| formula | symmetry | system | theory | remark | result |
|---|---|---|---|---|---|
| trigonal S2SeZn3 | P3m1 | neutral Se-site vacancy (VSe) (site 2 of 2), supercell size: 36 atoms, reference: pure elements | LAK | doubtful: it includes the strain energy of another functional's geometry | formation energy 3.25 eV |
| TaNbN2 | P-6m2 | (11-20) surface, 7.4 Å film | DFT-PBEsol | - | surface energy 2.91 J m-2 |
| orthorhombic NiGe | Pnma | (010) surface, 5.2 Å film | DFT (LDA) | - | surface energy 1.86 J m-2 |
| orthorhombic CN2RuTi2 | Imm2 | - | DFT-PBEsol | doubtful: it relaxed to a cell whose proportions differ from the given one's by over 8% | DOS within ~0.4 eV of E_F 0.258 states/eV per atom |